{"formula": "a-SiO2 with a low mass density", "case": "reaction Si-O + HCl → Si-Cl + H-O of one molecule with one Si-O bond, at one 1.62 Å bond picked for a low transition state, with the attacked Si bonded to 4 O, and the leaving O to 2 Si at an angle of 129° to the bond, with the molecule beside it, before it reacts", "xc": "r2SCAN+rVV10", "remark": "the glass is a bond-switching model", "distance from the attacked Si to the leaving O [Å]": 1.62, "distance from the attacked Si to the molecule's Cl [Å]": 3.52, "distance from the molecule's Cl to the transferred H [Å]": 1.29, "distance from the leaving O to the transferred H [Å]": 3.73}